Calculated properties

When a neutral magnesium-on-yttrium antisite (site 1 of 2) in MgY₈S₄ in C2/m, no. 12 (26-atom supercell, referenced to the pure elements) is calculated with SG4 (remark: doubtful: it includes the strain energy of another functional's geometry), the E_f is 1.49 eV.
We ran DFT-PBEsol on a neutral rhodium-on-silicon antisite in MgRh₂Si in P4/mmm, no. 123 (32 atoms per supercell) and found that its density of states within about 0.4 eV of the Fermi energy is 0.404 states/eV per atom.
We ran DFT-HSE06 on a copper-for-magnesium substitution in KMg₄Sb₃ in P4/mmm, no. 123 (sublattice concentration 1/16) (remark: doubtful) and found that its total spin magnetic moment of the cell is 1 μB.
When Sc2RuPd in P4/mmm is calculated with DFT-HSE06, the theoretical Eg is 0.00 eV.
When ordered LaSe₀.₇₅S₁.₂₅ in P1, no. 1 is calculated with DFT-r2SCAN, the average volume per atom is 24.4 Å^3/atom.
We ran BEEF-vdW on a neutral germanium monovacancy (site 10 of 12) in ordered Sn₀.₁₂₅Ge₀.₇₅Si₀.₁₂₅ in Cm, no. 8 (48-atom supercell, referenced to the pure elements) (remark: doubtful: it includes the strain energy of another functional's geometry) and found that its E_f is 0.07 eV.
In experiments on Sb2Se1.5Te1.5 (alloy), the optical gap is 0.09 eV (optical properties). When Sb4Se3Te3 in Cm is calculated with r2SCAN+D3(BJ), the theoretical Eg is 0.24 eV.
We ran DFT-PBEsol on a zinc-for-cobalt substitution in Sc₄IrCo₂ in R3̄m, no. 166 (sublattice concentration 1/8) and found that its substitutional energy is -0.25 eV.
When a sheet of WMoS2Se2 in P2/m (2 layers) is calculated with optB86b-vdW, the IP is 4.88 eV.
Experiment gives FeGe (P6/mmm) an ordered moment of 1.67 μB (hexagonal, for Fe, 4.2 K). When hexagonal FeGe is calculated with HSE12s, the density of states within about 0.2 eV of the Fermi energy is 0.261 states/eV per atom, the near-EF spin polarization is -4.80 % and the largest atomic spin magnetic moment is 2.908 μB.
We ran DFT-PBEsol on Y₂Hf₂N₃(0 1 0) surface in C2/m, no. 12 (8.4 Å thick film) and found that its surface energy γ is 2.05 J/m².
We ran DFT-HSE06 on Rh₂Au₃Zn₄(101̄0) surface in P3̄m1, no. 164 (14.8 Å thick film) (remark: doubtful: it includes the strain energy of another functional's geometry) and found that its surface energy γ is 1.52 J/m².